Simulation summary

We ran MACE-MPA-0 (machine-learned potential) on Sc4CrCuC4 (Cm) and found that its formation energy per atom is -0.37 eV/atom.